{"compound": "SrCuSeF", "space_group": "P4/nmm", "system": "neutral Sr vacancy, Sr-rich", "method": "r2SCAN", "formation energy [eV]": 5.23}
{"compound": "Ba2CrO4", "space_group": "Pnma, No. 62", "system": "Va_Ba^0 defect, site 4c at 0.35 0.25 0.93, Ba-rich", "method": "r2SCAN+U", "formation energy [eV]": 4.80}
{"compound": "Ba2InGaO5(130) surface", "space_group": "Imma, No. 74", "system": "terminated by half a plane of Ga over O", "method": "r2SCAN", "work function [eV]": 4.58}
{"compound": "HfTiPd2Cu2In2(101) surface", "space_group": "P-4m2, No. 115", "system": "terminated by 2 In over 2 Pd", "method": "r2SCAN", "work function [eV]": 4.17}
{"compound": "Ba2WO3F4", "space_group": "Cc, No. 9", "system": "Ba vacancy hopping, ion charge: 2, path: the easiest", "method": "HSE06 on a learned potential's paths", "migration barrier [eV]": 1.22}
{"compound": "ε-Ag3Sn(010) surface", "space_group": "Pmmn, No. 59", "system": "terminated by half a plane of Ag over AgSn", "method": "r2SCAN", "outer atoms move out from slab middle (Ag) [Å]": -0.31}
{"compound": "Cr3Rh", "space_group": "Pm-3n", "system": "(100) surface, ending in half a plane of Cr over Cr2Rh", "method": "r2SCAN", "moment within spheres of topmost atoms (Cr) [μB]": 3.42}
{"compound": "CuTaO3(001) surface", "space_group": "C2/m, No. 12", "system": "terminated by half a plane of Cu over O, from the bulk band edges", "method": "r2SCAN", "ionization energy [eV]": 5.48}
{"compound": "Rh2O3(II)", "system": "Rh_i defect", "method": "r2SCAN with HSE06 band edges", "remark": "further charges may be stable", "zero phonon line (hole capture at charge 0) [eV]": 1.82, "relaxation energy (hole capture at charge 0) [eV]": 0.07, "emission peak if radiative (hole capture at charge 0) [eV]": 1.75, "emission width at 300 K (hole capture at charge 0) [eV]": 0.14}
{"compound": "CdBeS2", "space_group": "Pna2_1, No. 33", "system": "Cd_S defect, site 4a at 0.05 0.6 0.66", "method": "r2SCAN with HSE06 band edges", "remark": "further charges may be stable", "transition level above valence band (+2/+1) [eV]": 2.16, "transition level below conduction band (+2/+1) [eV]": 1.43, "transition level above valence band (+1/0) [eV]": 2.54, "transition level below conduction band (+1/0) [eV]": 1.05, "transition level above valence band (0/-1) [eV]": 3.19, "transition level below conduction band (0/-1) [eV]": 0.41}
{"compound": "rutile VO2", "space_group": "P42/mnm", "system": "(101) surface, ending in O over V", "method": "r2SCAN", "moment within spheres of topmost atoms (V) [μB]": 0.39}
{"compound": "CuMn2O4(001) surface", "space_group": "I4_1/amd, No. 141", "system": "terminated by Cu over 2 O and, on the other side, terminated by 2 O over 2 Mn", "method": "r2SCAN", "mean surface energy [J/m²]": 0.76, "mean tensile surface stress averaged over directions [N/m]": 3.0}
{"compound": "monoclinic HfO2", "space_group": "P21/c", "system": "In on Hf's site next to Si on Hf's site", "method": "PBE0", "remark": "some electrons of In_Hf–Si_Hf(-2) may be the host's own", "transition level above valence band (-1/-2) [eV]": 5.29}
{"compound": "CsTaB2O6(110) surface", "space_group": "Pmn2_1, No. 31", "system": "terminated by BO2 over 2 O", "method": "r2SCAN", "outer atoms move out from slab middle (B) [Å]": 0.11}
{"compound": "LaY3O6", "space_group": "C2, No. 5", "system": "Dy_La defect, site 2a at 0 0 0, in the growth that favours it most", "method": "r2SCAN with HSE06 band edges", "remark": "further charges may be stable", "formation energy with Fermi level in mid gap [eV]": -0.07}
{"compound": "wolframite-type GaTaO4", "space_group": "P2/c", "system": "W on Ta's site", "method": "DD-RSH-CAM", "emission width at 300 K (hole capture at charge 0) [eV]": 0.75}